Computed values

Br2 Hg1 (No. 156) / optB88-vdW / ΔHf -0.67 eV atom⁻¹ [experimental value: Br2 Hg1 (Cmc21): formation enthalpy = -40.7 kcal/mol, or -0.588 eV/atom (298 K)]
Au1 Cu1 Ti1 Zn1 (No. 216) / HSE06 hybrid DFT / ΔHf -0.27 eV atom⁻¹
Al1 Na1 P2 S3 Se3 (No. 1) / r2SCAN+D3(BJ)-ATM / ΔHf -0.70 eV atom⁻¹
Cl2 O2 Pb2 Zn1 (No. 12) / DFT-LDA / ΔHf -1.42 eV atom⁻¹
C1 N1 Ta2 V2 (No. 156) / r2SCAN meta-GGA / ΔHf -0.78 eV atom⁻¹
Au1 Cl4 K5 (No. 12) / DFT-LDA (remark: doubtful: it includes the strain energy of another functional's geometry) / ΔHf -1.67 eV atom⁻¹
Ag1 Be1 Cu1 Sn1 Te4 (No. 82) / r2SCAN+SOC (remark: doubtful: it includes the strain energy of another functional's geometry) / ΔHf -0.23 eV atom⁻¹
N4 W1 Zn3 (No. 121) / DFT (PBEsol) / ΔHf -0.33 eV atom⁻¹
Ba2CrNbS4O2 (I4/mmm) / MS1 (remark: not the ground state) / ΔHf -1.89 eV atom⁻¹
Ca2SbI (R-3m) / r2SCAN meta-GGA / ΔHf -1.53 eV atom⁻¹
In2 N1 P1 Sc4 Y2 (No. 139) / r2SCAN+D3(BJ)-ATM / ΔHf -1.08 eV atom⁻¹
ordered ZnS0.4Te0.6 (No. 44) / DFT (PBEsol) / ΔHf -0.53 eV atom⁻¹
As2 C1 N1 V4 (No. 164) / HSE06 hybrid DFT / ΔHf -0.74 eV atom⁻¹
C1 Hf2 N3 Zr2 (No. 47) / r2SCAN meta-GGA / ΔHf -1.80 eV atom⁻¹
MgHgZn3S5 (R3m) / DFT (PBEsol) / ΔHf -0.79 eV atom⁻¹
AgPbAlTe3 (Cm) / PET-OMat-S+D3(BJ) (machine-learned potential) / ΔHf -0.21 eV atom⁻¹